First-principles data

Q: What does r2SCAN meta-GGA give for a Zn atom (bonded to 4 O; 3.91 Å from the defect) at interstitial H (charge -1; as H on metal; nearest metals Zn at 1.6 Å, Zn at 1.7 Å, Zn at 2.0 Å, Zn at 2.7 Å and Zn at 3.4 Å) in gallium zinc oxide (amorphous, 1 Ga per 2 Zn) (remark: not checked against measurements; a learned potential made the glass; usually not the lowest form at this charge; without the cell's charged background, about 0.2 eV higher per unit of positive charge; with the core hole its sign may differ)?
A: The initial-state ΔBE(Zn 1s) vs. the Zn mean in the defect-free film is -0.43 eV and the initial-state ΔBE(Zn 1s) vs. the same atom without the defect is -0.26 eV.

Task: estimate the r2SCAN meta-GGA result for a Zn atom (bonded to 4 O; 3.98 Å from the defect) at an O vacancy holding one H (charge -1; as H on metal; the missing O was bonded to 2 Ga and 2 Zn; nearest metals Ga at 1.8 Å, Zn at 2.2 Å, Ga at 2.4 Å, Zn at 3.3 Å and Ga at 3.6 Å) in amorphous In-Ga-Zn oxide (In:Ga:Zn = 1:3:2) (remark: not checked against measurements; a learned potential made the glass; metals trap two of the electrons, and in HSE06 such forms are almost never as stable as charge +1; without the cell's charged background, about 0.2 eV higher per unit of positive charge; with the core hole its sign may differ).
Answer: initial-state ΔBE(Zn 1s) vs. the Zn mean in the defect-free film 0.27 eV and initial-state ΔBE(Zn 1s) vs. the same atom without the defect 0.02 eV

Q: What does r2SCAN meta-GGA give for a Zn atom (bonded to 4 O; 3.70 Å from the defect) at an O vacancy holding one H (charge +1; as H on metal; the missing O was bonded to 4 In; nearest metals In at 2.0 Å, In at 2.4 Å, In at 2.4 Å, In at 2.9 Å and In at 3.4 Å) in indium zinc oxide (amorphous, 5 In per 1 Zn) (remark: not checked against measurements; a learned potential made the glass; without the cell's charged background, about 0.2 eV higher per unit of positive charge; with the core hole its sign may differ)?
A: The initial-state ΔBE(Zn 1s) vs. the Zn mean in the defect-free film is -0.11 eV and the initial-state ΔBE(Zn 1s) vs. the same atom without the defect is -0.10 eV.

Task: estimate the r2SCAN meta-GGA result for a Zn atom (bonded to 3 O; to 4 O without the defect; 2.51 Å from the defect) at an O vacancy holding one H (charge -1; as H on metal; the missing O was bonded to 1 In and 3 Zn; nearest metals Zn at 1.7 Å, In at 1.8 Å, Zn at 2.2 Å, Zn at 2.5 Å and Zn at 3.5 Å) in amorphous In-Ga-Zn oxide (In:Ga:Zn = 1:1:2) (remark: not checked against measurements; a learned potential made the glass; it may ionize in a larger cell; metals trap two of the electrons, and in HSE06 such forms are almost never as stable as charge +1; without the cell's charged background, about 0.2 eV higher per unit of positive charge; with the core hole its sign may differ).
Answer: initial-state ΔBE(Zn 1s) vs. the Zn mean in the defect-free film 0.78 eV and initial-state ΔBE(Zn 1s) vs. the same atom without the defect 0.68 eV

Q: What does r2SCAN meta-GGA give for a Zn atom (bonded to 3 O; to 4 O without the defect; 1.78 Å from the defect) at an O vacancy (charge 0; the missing O was bonded to 1 In and 3 Zn; nearest metals Zn at 1.6 Å, Zn at 1.8 Å, Zn at 1.8 Å, In at 2.6 Å and Zn at 3.1 Å) in indium zinc oxide (amorphous, 1 In per 3 Zn) (remark: not checked against measurements; a learned potential made the glass; with the core hole its sign may differ)?
A: The initial-state ΔBE(Zn 1s) vs. the Zn mean in the defect-free film is 0.85 eV and the initial-state ΔBE(Zn 1s) vs. the same atom without the defect is 0.62 eV.

Task: estimate the r2SCAN meta-GGA result for a Zn atom (bonded to 4 O; 3.63 Å from the defect) at an O vacancy holding one H (charge +1; as H on metal; the missing O was bonded to 5 Zn; nearest metals Zn at 1.9 Å, Zn at 2.3 Å, Zn at 2.3 Å, Zn at 2.4 Å and Zn at 2.7 Å) in gallium zinc oxide (amorphous, 1 Ga per 5 Zn) (remark: not checked against measurements; a learned potential made the glass; without the cell's charged background, about 0.2 eV higher per unit of positive charge; with the core hole its sign may differ).
Answer: initial-state ΔBE(Zn 1s) vs. the Zn mean in the defect-free film -0.54 eV and initial-state ΔBE(Zn 1s) vs. the same atom without the defect -0.09 eV

Q: What does r2SCAN meta-GGA give for a Zn atom (bonded to 4 O; 3.95 Å from the defect) at interstitial H (charge -1; as H on metal; nearest metals Ga at 1.6 Å, Zn at 1.8 Å, Ga at 2.9 Å, Ga at 3.2 Å and Zn at 3.2 Å) in amorphous Ga-Zn oxide (Ga:Zn = 2:1) (remark: not checked against measurements; a learned potential made the glass; usually not the lowest form at this charge; without the cell's charged background, about 0.2 eV higher per unit of positive charge; with the core hole its sign may differ)?
A: The initial-state ΔBE(Zn 1s) vs. the Zn mean in the defect-free film is -0.49 eV and the initial-state ΔBE(Zn 1s) vs. the same atom without the defect is -0.15 eV.

Task: estimate the r2SCAN meta-GGA result for a Zn atom (bonded to 4 O; 3.26 Å from the defect) at an O vacancy (charge 0; the missing O was bonded to 1 In, 1 Ga and 1 Zn; nearest metals Ga at 1.7 Å, Zn at 1.7 Å, In at 2.2 Å, In at 3.0 Å and Zn at 3.3 Å) in amorphous In-Ga-Zn oxide (In:Ga:Zn = 2:1:3) (remark: not checked against measurements; a learned potential made the glass; with the core hole its sign may differ).
Answer: initial-state ΔBE(Zn 1s) vs. the Zn mean in the defect-free film 0.00 eV and initial-state ΔBE(Zn 1s) vs. the same atom without the defect 0.01 eV

Q: What does r2SCAN meta-GGA give for a Zn atom (bonded to 4 O; 3.88 Å from the defect) at an O vacancy with one H 3.0 Å away (charge -1; as H on metal; the missing O was bonded to 1 In, 1 Ga and 1 Zn; the metals nearest to the vacant site are Zn at 1.6 Å, In at 2.0 Å, Ga at 2.5 Å, Zn at 3.1 Å and Zn at 3.5 Å) in a-InGaZnO₄ model prepared by cooling at 270 K/ps (remark: not checked against measurements; a learned potential made the glass; it may ionize in a larger cell; metals trap two of the electrons, and in HSE06 such forms are almost never as stable as charge +1; includes a lasting rearrangement of the glass; without the cell's charged background, about 0.2 eV higher per unit of positive charge; with the core hole its sign may differ)?
A: The initial-state ΔBE(Zn 1s) vs. the Zn mean in the defect-free film is 0.29 eV and the initial-state ΔBE(Zn 1s) vs. the same atom without the defect is 0.04 eV.

Q: What does r2SCAN meta-GGA give for a Zn atom (bonded to 4 O; 2.64 Å from the defect) at interstitial H (charge -1; as a hydroxyl; nearest metals Zn at 2.4 Å, Zn at 2.5 Å, Zn at 2.6 Å, Zn at 2.8 Å and In at 3.3 Å) in indium zinc oxide (amorphous, 1 In per 1 Zn) (remark: not checked against measurements; a learned potential made the glass; it may ionize in a larger cell; metals trap two of the electrons, and in HSE06 such forms are almost never as stable as charge +1; without the cell's charged background, about 0.2 eV higher per unit of positive charge; with the core hole its sign may differ)?
A: The initial-state ΔBE(Zn 1s) vs. the Zn mean in the defect-free film is 0.20 eV and the initial-state ΔBE(Zn 1s) vs. the same atom without the defect is 0.15 eV.

Q: What does r2SCAN meta-GGA give for a Zn atom (bonded to 4 O; 3.25 Å from the defect) at an O vacancy holding one H (charge -1; as H on metal; the missing O was bonded to 1 In and 3 Zn; nearest metals Zn at 1.8 Å, Zn at 2.0 Å, Zn at 2.2 Å, In at 2.7 Å and Zn at 3.0 Å) in indium zinc oxide (amorphous, 1 In per 5 Zn) (remark: not checked against measurements; a learned potential made the glass; it may ionize in a larger cell; metals trap two of the electrons, and in HSE06 such forms are almost never as stable as charge +1; includes a lasting rearrangement of the glass; without the cell's charged background, about 0.2 eV higher per unit of positive charge; with the core hole its sign may differ)?
A: The initial-state ΔBE(Zn 1s) vs. the Zn mean in the defect-free film is 0.08 eV and the initial-state ΔBE(Zn 1s) vs. the same atom without the defect is -0.06 eV.

Q: What does r2SCAN meta-GGA give for a Zn atom (neighbours O at 1.95, 1.97, 2.06 and 2.08 Å; nearest metal Ga at 3.05 Å; 3.1 Å from the defect) at an O vacancy (charge +2; the missing O was bonded to 1 In, 1 Ga and 1 Zn; nearest metals Ga at 2.0 Å, Zn at 2.3 Å, In at 2.8 Å, Ga at 3.1 Å and Zn at 3.1 Å) in amorphous In-Ga-Zn oxide (In:Ga:Zn = 1:4:1) (remark: not checked against measurements; a learned potential made the glass; includes a lasting rearrangement of the glass; without the cell's charged background, about 0.2 eV higher per unit of positive charge; with the core hole its sign may differ)?
A: The initial-state ΔBE(Zn 1s) vs. the Zn mean in the defect-free film is 0.52 eV and the initial-state ΔBE(Zn 1s) vs. the same atom without the defect is 0.47 eV.